Simulation summary

Task: estimate the r²SCAN+rVV10 result for a free-standing (111) film of 5 cation layers cut from polar orthorhombic (Pca21) HfO2 (polar axis c, at -1.5% biaxial strain, with 1 × (OH⁻ added on the positive face and H⁺ added on the negative face) per 44 Å² cell) (remark: not checked against measurements).
Answer: mean bond length of OH bound to 2 cations (at the polarization's negative face) 2.17 Å and mean Bader charge of OH bound to 2 cations (at the polarization's negative face) -0.70 e